According to rev-vdW-DF2, substitutional As at the Sc site 4.9 Å below the Al/Sc-terminated Al3Sc(111) surface (relaxed As position: off-site) (remark: this method missed its lab check on pure metals) has a substitution energy of As for Sc (As referenced to gas-phase AsH3 minus 3/2 H2, Sc to solid Sc) of 2.09 eV.
According to rev-vdW-DF2, Ir substituting for one Si atom in the topmost atomic layer of Si-terminated C54 TiSi2(111) (indexed with a < b < c) (remark: this method missed its lab check on pure metals; the clean surface is partly reconstructed) has a substitutional formation energy E_form (Ir supplied by solid iridium, Si removed to solid silicon) of 0.75 eV and a ΔE_seg (this site minus the equivalent site at 4.4 Å depth) of 0.16 eV.
According to RPBE on rescaled rev-vdW-DF2 geometries, Br filling a single Rh vacancy 0.5 Å beneath the MnP-type RhSi(011) surface with Si termination (c > a > b cell setting, Br does not stay on the site when relaxed) (remark: the same calculation in rev-vdW-DF2 missed its lab check on pure metals; metastable, as the impurity lies lower away from the site) has a Br_Rh defect formation energy with chemical potentials fixed by gas-phase HBr minus ½ H2 for Br and the elemental solid for Rh of 1.42 eV.
At the r2SCAN+rVV10 on rescaled rev-vdW-DF2 geometries level, Sc in place of one Mo atom in the top plane of the Mo(110) surface (remark: the same calculation in rev-vdW-DF2 missed its lab check on pure metals) shows a substitutional formation energy E_form (Sc supplied by solid scandium, Mo removed to solid molybdenum) of -1.20 eV and a ΔE_seg (this site minus the equivalent site at 4.4 Å depth) of -1.06 eV.
According to BEEF-vdW on rescaled rev-vdW-DF2 geometries, O in place of one Ru atom 0.8 Å below the stepped Ru(10-15) surface (O relaxes off the site) (remark: the same calculation in rev-vdW-DF2 missed its lab check on pure metals; metastable, as the impurity lies lower away from the site) has an O_Ru defect formation energy with chemical potentials from gas-phase H2O minus H2 for O and the elemental solid for Ru of 1.27 eV and a ΔE_seg (this site minus the equivalent site at 3.9 Å depth) of -2.44 eV.
At the RPBE on rescaled rev-vdW-DF2 geometries level, Ru substituting for one Si atom at a depth of 0.5 Å in Si-terminated tetragonal MoSi2(112) (remark: the same calculation in rev-vdW-DF2 missed its lab check on pure metals; metastable, as a structure with a displaced host atom lies lower) shows a substitutional formation energy E_form (Ru supplied by solid ruthenium, Si removed to solid silicon) of 0.77 eV and a ΔE_seg (this site minus the equivalent site at 4.4 Å depth) of -1.65 eV.
According to r2SCAN+rVV10 on rescaled rev-vdW-DF2 geometries, substitutional Pd at the Si site 4.9 Å below the Ni/Si-terminated NiSi(111) surface (shortest axis b, longest axis c) (remark: the same calculation in rev-vdW-DF2 missed its lab check on pure metals) has a substitutional formation energy E_form (Pd supplied by solid palladium, Si removed to solid silicon) of 1.45 eV.
According to r2SCAN+rVV10 on rescaled rev-vdW-DF2 geometries, substitutional B at the Ru site 4.3 Å below the Al-terminated RuAl(100) surface (relaxed B position: off-site) (remark: the same calculation in rev-vdW-DF2 missed its lab check on pure metals) has a substitution energy of B for Ru (B referenced to gas-phase BH3 minus 3/2 H2, Ru to solid Ru) of 1.37 eV.
According to r2SCAN+rVV10 on rescaled rev-vdW-DF2 geometries, a single tin solute atom on a substitutional site 2.2 Å below the (111) surface of rhodium (remark: the same calculation in rev-vdW-DF2 missed its lab check on pure metals; the slab may have a lower magnetic state) has a formation energy of substitutional Sn on the Rh site (relative to bulk solid α-Sn and Rh) of -0.84 eV and a ΔE_seg (this site minus the equivalent site at 4.3 Å depth) of -0.29 eV.
At the RPBE on rescaled rev-vdW-DF2 geometries level, Ta in place of one Cu atom 4.1 Å below the Cu(111) surface (remark: the same calculation in rev-vdW-DF2 missed its lab check on pure metals) shows a substitutional formation energy E_form (Ta supplied by solid tantalum, Cu removed to solid copper) of 1.16 eV.
According to RPBE on rescaled rev-vdW-DF2 geometries, Zn in place of one Si atom in the top plane of the Si-terminated PtSi(011) surface (axes b < a < c) (remark: the same calculation in rev-vdW-DF2 missed its lab check on pure metals) has a substitutional formation energy E_form (Zn supplied by solid zinc, Si removed to solid silicon) of -0.19 eV and a ΔE_seg (this site minus the equivalent site at 5.1 Å depth) of -0.12 eV.
According to rev-vdW-DF2, a single titanium solute atom on a substitutional site 2.3 Å below the (111) surface of platinum (remark: this method missed its lab check on pure metals) has a substitutional formation energy E_form (Ti supplied by solid titanium, Pt removed to solid platinum) of -4.23 eV and a ΔE_seg (this site minus the equivalent site at 4.6 Å depth) of -0.24 eV.
At the RPBE on rescaled rev-vdW-DF2 geometries level, the Si-terminated ZrSi2(021) slab with F substituted at one Si site 0.4 Å below the surface (axes c < a < b, F relaxes off the site) (remark: the same calculation in rev-vdW-DF2 missed its lab check on pure metals) shows a F_Si defect formation energy with chemical potentials fixed by gas-phase HF minus ½ H2 for F and the elemental solid for Si of -0.95 eV and a ΔE_seg (this site minus the equivalent site at 5.3 Å depth) of -2.91 eV.
At the rev-vdW-DF2 level, the Si-terminated TaSi2(10-12) slab with Hf substituted at one Si site 1.9 Å below the surface (remark: this method missed its lab check on pure metals) shows a substitutional formation energy E_form (Hf supplied by solid hafnium, Si removed to solid silicon) of 1.71 eV and a ΔE_seg (this site minus the equivalent site at 4.2 Å depth) of 0.18 eV.
At the r2SCAN+rVV10 on rescaled rev-vdW-DF2 geometries level, substitutional C at the Ir site 0.8 Å below the Si-terminated IrSi(011) surface (c > a > b cell setting, C does not stay on the site when relaxed) (remark: the same calculation in rev-vdW-DF2 missed its lab check on pure metals) shows a C-on-Ir formation energy E_form (chemical potentials: gas-phase CH4 − 2 H2 for C, elemental solid for Ir) of 4.35 eV.
At the BEEF-vdW on rescaled rev-vdW-DF2 geometries level, one I dopant at a first-layer Ir lattice site of the Ir(111) slab (I relaxes off the site) (remark: the same calculation in rev-vdW-DF2 missed its lab check on pure metals; metastable, as the impurity lies lower away from the site) shows an I_Ir defect formation energy with chemical potentials fixed by gas-phase HI minus ½ H2 for I and the elemental solid for Ir of -0.28 eV and a ΔE_seg (this site minus the equivalent site at 4.4 Å depth) of -4.67 eV.